DFT results

With r²SCAN+rVV10, we obtain for one P atom on free-standing monolayer h-BN with a four-atom hole (one N and its three neighbours) (where it lands) (remark: bonds of the sheet break open) a theoretical Γ–Γ electronic gap with 68 membrane atoms per supercell of 0.46 eV.
Calculations on one S atom on free-standing monolayer 1H-MoS2 with O in place of one S of the upper face (at the transition state for passing through) with HSE06-D3(BJ) on r²SCAN+rVV10 geometries (remark: bonds of the sheet break open; the guest pulls one of the sheet's atoms from its place; changing places with one of the sheet's atoms may be far easier) yield a theoretical Γ–Γ electronic gap with 81 membrane atoms per supercell of 1.29 eV.